With HSE06, we obtain for interstitial W in diamond cubic Si (space group Fd-3m) (charge +1, spin 1/2, about C3v symmetry, nucleus: Si with 4 Si at 2.35 to 2.36 Å, 6.09 Å from the atom with the most spin, mean of 6 alike) (remark: sensitive to the k-mesh) a net spin on the atom (in its Voronoi cell) of 0.004 electrons and a net p spin on the atom (in its PAW sphere) of 0.002 electrons.

Calculations on Mn(Si) in β-trisilicon tetranitride (space group P6_3/m) (charge 0, spin 3/2, about Cs symmetry, nucleus: Si with 4 N at 1.73 to 1.75 Å, 3.1 Å from the atom with the most spin, mean of 2 alike) with PBEsol on HSE06 geometries yield a net spin on the atom (in its Voronoi cell) of 0.011 electrons.

Calculations on Ti on Si's site next to a vacancy of Si in 4H-SiC (space group P63mc) (4H polytype, charge -2, spin 1, on the hexagonal site of Si and the quasi-cubic site of Si, about Cs symmetry, nucleus: Ti with 4 C at 1.85 to 2.10 Å, part of the defect, 4.4 Å from the atom with the most spin) with DD-PBE0 on HSE06 geometries yield a net spin on the atom (in its Voronoi cell) of -0.004 electrons.

With HSE06, we obtain for W(Hf) in baddeleyite-type hafnium dioxide (charge -2, spin 1, about C1 symmetry, nucleus: Hf with 7 O at 2.04 to 2.25 Å, 3.45 Å from the atom with the most spin) (remark: this charge is never the stable one) a net spin on the atom (in its Voronoi cell) of 0.009 electrons, a net s spin on the atom (in its PAW sphere) of 0.001 electrons and a net d spin on the atom (in its PAW sphere) of 0.008 electrons.